Simulation summary

| Crystal | Symmetry | System | Theory | Remark | Calculated bandgap [eV] | expt. |
|---|---|---|---|---|---|---|
| monoclinic CuGaSSe | Cc | -0.75% (001) biaxial strain | r2SCAN+rVV10 | - | 0.71 | unstrained CuGaSSe (I-42d): optical gap 1.92 eV (temperature not clearly stated, probably 77 K, absorption) |
| cubic In$_{4}$SbAs$_{3}$ | P$\bar{4}$3m | +1% (001) biaxial strain | HSEsol | doubtful: the step to a band edge, which was taken from another method's bands, may not hold here | 0.00 | - |
| Cd2SSe | P4/mmm | at 2 GPa | DFT (LDA) | - | 0.00 | - |
| monoclinic W$_{2}$Mo$_{2}$S$_{3}$Se$_{5}$ | Pm | +2.4% (001) biaxial strain, out-of-plane dimension fixed | HSE06@PBE | - | 1.12 | - |